{"formula": "BaBiPO6", "sg": "P312", "xc": "DFT (PBEsol)", "elastic tensor component C33 [GPa]": 121.0, "elastic tensor component C44 [GPa]": 35.43, "νH": 0.320, "longitudinal sound speed in the polycrystalline material [km/s]": 5.082, "aggregate shear-wave velocity VS [km/s]": 2.615, "Debye temperature (elastic) [K]": 357.3}
{"formula": "Sc3Li4", "sg": "I4/mmm", "xc": "DFT (PBEsol)", "elastic tensor component C33 [GPa]": 37.72, "elastic tensor component C44 [GPa]": 24.51, "νH": 0.247, "longitudinal sound speed in the polycrystalline material [km/s]": 5.337, "aggregate shear-wave velocity VS [km/s]": 3.093, "Debye temperature (elastic) [K]": 372.7}
{"formula": "HfRuIn5", "sg": "P4/mmm", "xc": "DFT (PBEsol)", "elastic tensor component C33 [GPa]": 144.1, "elastic tensor component C44 [GPa]": 42.17, "νH": 0.333, "longitudinal sound speed in the polycrystalline material [km/s]": 3.925, "aggregate shear-wave velocity VS [km/s]": 1.966, "Debye temperature (elastic) [K]": 237.7}
{"formula": "TiS2", "sg": "P42/nmc", "xc": "rVV10", "elastic tensor component C33 [GPa]": 29.11, "elastic tensor component C44 [GPa]": 7.58, "νH": 0.295}